crystal  space group  method  result
GaZn5Cu4  C2/m, no. 12  r²SCAN  DOS at the Fermi level 0.27 per eV per atom
LaCu4  I4/mmm  r²SCAN  ratio of absorption cross-section to particle volume for a small sphere suspended in water at wavelengths of 400 to 700 nm 20 μm²/μm³; ratio of absorption cross-section to particle volume for a small sphere suspended in water at wavelengths of 700 to 1350 nm 4.6 μm²/μm³
Ni2MgO4  Cm, no. 8  r2SCAN+U  calculated band gap Eg 0.19 eV
Fe2Ta  Fd-3m, no. 227  r²SCAN  absolute local spin moment on Ta including SOC 0.28 Bohr magnetons; absolute local spin moment on Fe including SOC 2.36 Bohr magnetons; net spin magnetic moment including spin–orbit interaction 4.09 μB per formula unit
Rh3Hf2Sc  P4/mmm, no. 123  r²SCAN  imaginary dielectric function ε2 (interband only) at 3 eV 7.8; imaginary dielectric function ε2 (interband only) at 5 eV 13
SnFe3Mg2  R-3m, no. 166  r²SCAN  fractional change in magnetic moment per fractional change in volume 0.58; bulk modulus (K) 89.8 GPa
Zr6AsCl15  Im-3m, no. 229  r²SCAN  shortest Zr–As bond length 2.50 angstrom; shortest Zr–Cl bond length 2.56 angstrom
In6TiSc5  Immm, no. 71  r²SCAN  average net Bader charge per Sc atom 1.27 e; average net Bader charge per Ti atom 0.77 e; average net Bader charge per In atom -1.19 e